1. hydroxylated α-Al2O3(0001), with 15.3 bridging OH per nm², O atom (in AlHO; bonded to H and Al) of the adsorbed product of the step (O)2AlCl* + H2O → (O)2Al(OH)* + HCl (earlier: AlCl3 monomer binds at O-H and loses Cl as HCl, then the grafted group loses Cl as HCl to another O-H), coverage 0.73 per nm²: HSE06 ΔSCF on r2SCAN+rVV10 geometries (remark: not checked against measurements; the product may have lower forms) XPS chemical shift of O 1s vs. O bonded to 2 H in H₂O(g) -4.48 eV
2. Cu diffusion along the Σ7 (0001) twist grain boundary in hcp Ru: PBEsol (remark: the same calculation in r2SCAN missed its lab check) migration energy of the substitutional copper–ruthenium vacancy complex along [31̄2̄0] 1.69 eV, migration energy of the substitutional copper–ruthenium vacancy complex along [1̄54̄0] 1.69 eV
3. reactant complex (RC) for the ligand-exchange reaction Zr(C₂H₅)F₃ + Zn(C₂H₅)₂ → Zr(C₂H₅)₂F₂ + Zn(C₂H₅)F in the gas phase, spin multiplicity 1: PW6B95-D3(BJ)//ωB97X-D3(BJ) (remark: not checked against measurements) H(298 K) − ΣH(free reactants, 298 K) -22.8 kJ/mol
4. unmodified rhenium (0001), ordered monolayer of the phosphonic acid C6H7O3P (R-PO(OH)2 → RPO3H* + ½ H2, R = phenyl): BEEF-vdW on rev-vdW-DF2 geometries (remark: not checked against measurements; a small difference, which magnifies errors) differential reaction energy per molecule from 3.81 to 4.36 molecules/nm² (negative = favorable) -1.6 eV, differential reaction energy per molecule from 4.36 to 5.08 molecules/nm² (negative = favorable) -1.5 eV